Calculated properties

At the PBEsol level, the (11-20) surface of In2Au3Sb5 [R3m] (6.7 Å film) shows a surface formation energy of 0.26 J m⁻².
According to MACE-MPA-0+D3(BJ) (machine-learned potential), the (010) facet of ScAlN2 [C2/m] (4.5 Å thick layer) has a surface formation energy of 3.08 J m⁻².